{"formula": "Li5OBr3", "sg": "No. 71", "xc": "PBE0", "calculated smallest valence-to-conduction band separation at the same k-point [eV]": 6.50, "density [g/cm³]": 3.25}
{"formula": "CaNbO3(OH)", "sg": "Pca21", "xc": "DFT-r2SCAN", "remark": "without LO-TO splitting", "top zone-centre optical mode [cm-1]": 3360}